Calculated properties

Calculations on O on P's site next to Si on Ga's site in zinc-blende GaP (F-43m) with r2SCAN yield a transition level (2+/0) above Ev of 0.62 eV. Calculations on the hydrogen interstitial in Ga27As26N (P1, triclinic) with r²SCAN with HSE06 band edges yield a number of unpaired electrons in the +1 charge state of 0.00 and a number of unpaired electrons in the 0 charge state of 1.